When Li3Ca4Mg5 (P-6m2, No. 187) is calculated with PET-MAD corrected by r2SCAN, the heat of fusion per volume of the cold crystal is 0.58 kJ/cm³.
We ran PET-MAD corrected by r2SCAN on η-MgZn2 (P63/mmc) and found that its heat of fusion per volume of the cold crystal is 1.56 kJ/cm³.
We ran PET-MAD corrected by r2SCAN on Hf5CuSb3 (P6_3/mcm, No. 193) and found that its heat of fusion per volume of the cold crystal is 2.00 kJ/cm³.